Simulation summary

| Compound | Case | Functional | Remark | Result |
|---|---|---|---|---|
| 2-atom Pt cluster on the hydroxylated m-HfO2 (-111) surface, with terminal and bridging OH coverages of 2.3 and 2.3 nm⁻² | energetically best arrangement flat on the substrate | r2SCAN+rVV10 | - | r_min(Pt-Pt) within the cluster 2.42 Å; d_min to surface O 2.15 Å; net Bader charge of the cluster -0.14 e; total Hirshfeld spin moment of the cluster 0.1 Bohr magnetons; metal–support adhesion energy of the whole cluster, with the free cluster held in its adsorbed shape (positive if bound) 3.54 eV |
| a single W adatom on Rh(111) with a quarter monolayer of O | - | DFT (PBEsol) | the same calculation in r2SCAN+rVV10 missed its lab check on metal adatoms; a lower site may have been missed; the added element's arrangement is assumed; one such structure, met by chance | adsorption energy from the free atom, once it has entered or rearranged the surface -10.074 eV |
| clean GaN(10-10) | O atom (bonded to H and C, and to Ga of the surface; donating an H bond to N) of intact adsorbed iPrOH, areal coverage of 1.01 per square nanometer | HSE06 ΔSCF on r2SCAN+rVV10 geometries | its lab check passed, but had no case like this; at best metastable, as a reacted form is lower | O 1s binding energy (referenced to the vacuum level of the adsorbate-free surface, calibrated to one measured line) 537.45 eV |
| polar orthorhombic (Pca21) Hf0.5Zr0.5O2 with Sc on 12.5% of the cation sites and compensating vacancies on 3.12% of the O sites | (001) film at 0% biaxial strain, one quasi-random Hf14Zr14Sc4O62 cell, uniform polarization reversal through the tetragonal structure | DFT (PBEsol) | the same calculation in r2SCAN+rVV10 missed its lab check; real films switch at far lower fields | intrinsic coercive field from the maximum slope of the switching path, forward 5.6 MV/cm; Ec,int from the path's maximum slope, backward direction 5.0 MV/cm |
| Hf(HCl)Cp(NH)Cl2 adsorbed on Hf/N-terminated HfN(100) | - | rev-vdW-DF2 | an adsorbate's ring lies on the surface, and has nearly left its metal; some starts fell apart, so it may be short-lived | net Bader charge of the adsorbate -1.65 e; adsorption-induced work function change at a coverage of one adsorbate per 1.54 nm² 0.19 eV; harmonic ν_max of the adsorbate 3414 1/cm |
| diffusion of the interstitial O along the (114)[1-10] symmetric tilt grain boundary in C11b WSi2 | - | r2SCAN meta-GGA | not checked against measurements | migration barrier along [1-10] 1.98 eV; migration barrier along [22-1] 2.07 eV; minimum migration barrier over directions, relative to the bulk value 1.03 eV; migration barrier in the easiest direction minus the bulk's, plus the segregation energy -1.83 eV |
| the reaction CHOH* → HCO* + H* on Al-terminated Ni2Al3(10-11) | - | harmonic transition-state theory on RPBE//rev-vdW-DF2 | - | log10 of the forward rate coefficient in s⁻¹ at 200 °C 5.8; log10 of the forward rate coefficient in s⁻¹ at 300 °C 7.0; log10 of the forward rate coefficient in s⁻¹ at 400 °C 7.9; log10 of the reverse rate constant in s⁻¹ at 300 °C, per site at unit coverages -5.4 |
| interstitial H near the interface of HfO2 on GaN(0001) | 0.1 Å into the GaN from interface 2, the N face, (000-1), of GaN against HfO2, bonded to 1 N at charge +1, bonded to 2 Hf at charge -1 | HSE06 hybrid DFT | one site in one model; the H stays a proton, with its electrons on the stack's own atoms; this method missed its lab check | U_eff = E(q+1) + E(q−1) − 2E(q) at q = 0 -1.83 eV |